Relaxed structures from a DFT study of Sn(NMe2)4 adsorbed on hydroxylated rutile SnO2(110), with 4.7 terminal OH and 4.7 bridging OH per nm²

They can include metastable forms and reference structures, such as a clean host or a free molecule. Learned potentials proposed many of the starting structures, and made any amorphous part.

A slab (C8H48N4O108Sn49), relaxed in r2SCAN+rVV10 with the first 90 atoms held:
217
Lattice="11.7086 0 0 4.0184 10.9974 0 0 0 39" pbc="T T F"
H 0.828 0.143 5.003
H 3.453 1.976 5.006
H 6.062 3.806 5
H 8.692 5.643 5.003
H 11.317 7.475 5.007
H 13.927 9.304 5.001
O 2.922 1.295 5.444
O 5.537 3.125 5.444
O 8.164 4.962 5.444
O 10.786 6.794 5.445
O 13.402 8.622 5.445
O 4.319 10.459 5.444
H 6.565 1.755 5.693
H 9.187 3.588 5.692
H 11.807 5.422 5.694
H 2.718 7.256 5.695
H 5.341 9.089 5.694
H 7.963 10.921 5.693
O 7.095 1.01 6.107
O 9.716 2.843 6.107
O 12.337 4.676 6.109
O 3.249 6.51 6.108
O 5.871 8.343 6.108
O 8.492 10.176 6.108
O 9.669 0.12 7.24
O 12.29 1.953 7.241
O 3.202 3.786 7.242
O 5.824 5.619 7.24
O 8.445 7.452 7.241
O 11.066 9.284 7.242
Sn 2.659 1.777 7.392
Sn 5.279 3.61 7.392
Sn 7.901 5.443 7.391
Sn 10.522 7.275 7.392
Sn 13.143 9.109 7.392
Sn 4.056 10.942 7.392
Sn 8.5 1.793 7.465
Sn 11.122 3.626 7.466
Sn 2.034 5.459 7.466
Sn 4.655 7.292 7.465
Sn 7.277 9.125 7.465
Sn 9.898 10.958 7.466
O 4.719 1.633 7.638
O 7.339 3.466 7.635
O 9.961 5.299 7.638
O 12.582 7.132 7.638
O 3.494 8.965 7.635
O 6.116 10.798 7.637
O 7.262 0.776 8.745
O 9.883 2.609 8.745
O 12.504 4.442 8.746
O 3.417 6.274 8.745
O 6.038 8.107 8.745
O 8.659 9.94 8.746
O 11.658 0.071 9.449
O 2.571 1.904 9.449
O 5.192 3.738 9.449
O 7.813 5.571 9.449
O 10.434 7.403 9.45
O 13.056 9.236 9.45
Sn 1.314 0.911 10.747
O 5.114 1.058 10.712
Sn 3.936 2.744 10.747
O 7.735 2.891 10.712
Sn 6.556 4.577 10.747
O 10.356 4.724 10.713
Sn 9.178 6.41 10.747
O 12.977 6.557 10.713
Sn 11.799 8.243 10.747
O 3.89 8.39 10.713
Sn 14.42 10.076 10.748
O 6.511 10.223 10.714
Sn 7.173 0.904 10.802
Sn 9.794 2.737 10.802
Sn 12.415 4.57 10.802
Sn 3.328 6.403 10.802
Sn 5.949 8.236 10.802
Sn 8.57 10.069 10.803
O 9.226 0.759 10.857
O 11.847 2.592 10.857
O 2.76 4.425 10.857
O 5.381 6.258 10.858
O 8.002 8.091 10.858
O 10.623 9.924 10.857
O 2.657 1.782 12.054
O 5.278 3.615 12.054
O 7.899 5.448 12.054
O 10.52 7.28 12.055
O 13.141 9.114 12.055
O 4.054 10.947 12.054
O 7.131 0.97 12.845
O 9.743 2.813 12.849
O 12.357 4.646 12.846
O 3.276 6.484 12.845
O 5.9 8.3 12.847
O 8.527 10.131 12.846
O 12.257 2.001 14.035
O 3.176 3.834 14.028
Sn 5.848 0.015 14.148
Sn 11.704 0.024 14.111
O 9.65 0.168 14.053
Sn 8.47 1.846 14.145
Sn 2.608 1.853 14.099
Sn 5.223 3.681 14.113
Sn 7.846 5.513 14.101
Sn 13.708 5.51 14.143
O 5.794 5.66 14.055
Sn 10.47 7.349 14.096
O 8.415 7.492 14.054
Sn 7.24 9.175 14.148
Sn 13.096 9.187 14.097
O 11.041 9.33 14.051
O 4.674 1.694 14.17
O 7.284 3.526 14.199
Sn 11.084 3.678 14.161
O 9.905 5.363 14.188
O 12.531 7.201 14.198
Sn 4.623 7.346 14.156
O 3.445 9.035 14.198
O 6.066 10.859 14.173
O 7.226 0.851 15.45
O 12.45 4.523 15.445
O 3.362 6.35 15.44
O 8.606 10.021 15.443
O 9.807 2.691 15.465
O 5.987 8.19 15.455
O 2.535 1.962 16.125
O 10.375 7.478 16.149
O 11.641 0.165 16.178
O 5.131 3.775 16.174
O 7.758 5.612 16.162
O 13.008 9.334 16.157
O 10.303 4.805 17.235
O 5.116 1.121 17.277
O 12.926 6.628 17.27
O 3.828 8.446 17.253
O 6.478 10.27 17.307
O 7.67 2.925 17.396
Sn 6.497 4.618 17.443
Sn 9.134 6.461 17.429
Sn 11.771 8.286 17.409
Sn 14.411 10.134 17.421
Sn 1.327 0.991 17.498
Sn 7.14 0.956 17.499
Sn 3.867 2.765 17.49
Sn 9.746 2.828 17.523
Sn 12.364 4.641 17.5
Sn 3.282 6.467 17.49
Sn 5.899 8.311 17.52
Sn 8.52 10.139 17.485
O 2.712 4.49 17.64
O 5.355 6.314 17.641
O 10.6 9.944 17.641
O 9.199 0.805 17.724
O 11.798 2.644 17.653
O 7.981 8.134 17.666
O 2.693 1.741 18.766
O 5.238 3.675 18.765
O 7.922 5.413 18.799
O 10.555 7.246 18.795
O 13.172 9.075 18.795
O 4.093 10.88 18.805
H 8.489 4.668 19.181
H 11.093 6.483 19.175
H 13.708 8.321 19.183
H 4.62 10.113 19.198
H 3.679 0.295 19.46
H 5.857 0.523 19.523
O 9.568 3.429 19.451
O 12.061 5.113 19.459
O 3.014 6.93 19.462
O 5.53 8.714 19.472
O 8.398 10.601 19.475
O 6.751 0.951 19.594
H 5.485 3.332 19.728
H 11.415 4.469 19.796
H 4.896 8.054 19.791
H 2.434 6.261 19.853
H 9.182 2.764 20.078
H 9.141 0.012 20.318
H 10.588 0.955 20.648
H 11.4 9.524 20.662
H 3.572 3.679 20.936
H 9.222 10.427 20.88
C 9.647 0.601 21.081
H 3.779 1.946 21.067
N 5.561 3.076 21.233
H 5.463 5.17 21.236
N 8.83 1.745 21.478
C 4.123 2.899 21.475
H 7.085 4.517 21.46
H 10.308 8.4 21.486
C 10.824 9.359 21.571
Sn 6.812 1.474 21.698
C 6.035 4.374 21.727
N 9.835 10.449 21.731
H 13.916 10.942 21.929
H 10.417 2.988 22.007
H 11.493 9.337 22.433
C 9.521 2.56 22.472
H 3.847 2.961 22.534
H 8.888 3.378 22.817
H 5.928 4.489 22.812
H 8.442 9.28 22.788
H 4.201 0.037 22.946
C 8.96 10.236 22.894
H 9.842 1.987 23.351
H 8.471 0.3 23.834
N 6.823 1.602 23.765
H 9.545 10.238 23.811
H 5.134 2.807 24.063
C 7.717 0.736 24.495
C 5.785 2.129 24.611
H 11.215 10.9 24.999
H 5.149 1.345 25.062
H 8.254 1.289 25.282
H 6.22 2.7 25.447
